First-principles data

With r²SCANh, we obtain for SnTi2O6 in P42/mnm a clamped-ion dielectric permittivity ε(∞) of 5.36, a lowest optical phonon frequency at Γ of -54 cm-1 and a highest Γ-point phonon frequency including LO–TO splitting of 811 cm-1.
With r2SCAN, we obtain for 8H-SiC (0001) (remark: may be polar) a surface energy σ of 4.3 J/m². In experiments on SiC (hexagonal, P63mc), the mean surface energy is 3 J/m².